Computed values

We ran HSE06 ΔSCF on r2SCAN+rVV10 geometries on a surface O atom (bonded to Si, and to Zr of the adsorbate; 0.4 Å below the adsorbate-free surface's top heavy atom) beside reacted Zr(NEtMe)4 (turned into C12H34N4Zr (with H2 from the slab, on O)) on OH-terminated amorphous SiO₂ (4.1 OH nm⁻²) (coverage 0.69 per nm²) (remark: its lab check passed, but had no case like this; one small patch, and a learned potential made the glass; the surface is metastable, as it has a lower form; other products may be lower) and found that its O 1s core-level binding energy (CLBE, from the surface's pre-adsorption vacuum level, aligned to one measured peak) is 536.86 eV and its O 1s core-level shift with respect to the substrate line is -1.31 eV.
When an O atom (in a molecule with no bond to the surface; bonded to H and C; accepting an H bond from O, donating an H bond to O) of intact adsorbed hexafluoroacetylacetone (enol) on hydroxylated α-Al₂O₃(0001) surface with 15.3 bridging OH groups per nm² (coverage 0.73 per nm²) is calculated with r2SCAN ΔSCF on r2SCAN+rVV10 geometries (remark: its lab check passed, but had no case like this; at best metastable, as a reacted form is lower; less sure, as electrons probably drifted into a level that the hole pulls down), the O 1s core-level binding energy (CLBE, from the surface's pre-adsorption vacuum level, aligned to one measured peak) is 539.23 eV, the O 1s core-level shift with respect to the substrate line is 4.99 eV and the final-state component of the O 1s CLS (referenced to the substrate line) is 0.37 eV.
We ran r2SCAN ΔSCF on r2SCAN+rVV10 geometries on a surface O atom (bonded to H and Hf, and to C of the adsorbate; donating an H bond to O; 0.3 Å below the adsorbate-free surface's top heavy atom) beside intact adsorbed acetone on OH-terminated amorphous HfO₂ (6.7 OH nm⁻²) (coverage 0.84 per nm²) (remark: its lab check passed, but had no case like this; one small patch, and a learned potential made the glass; a bond of the surface opens) and found that its O 1s core-level binding energy (CLBE, from the surface's pre-adsorption vacuum level, aligned to one measured peak) is 537.47 eV, its O 1s core-level shift with respect to the substrate line is 3.12 eV, its initial-state O 1s chemical shift referenced to the substrate signal is 1.86 eV and its final-state component of the O 1s CLS (referenced to the substrate line) is 1.26 eV.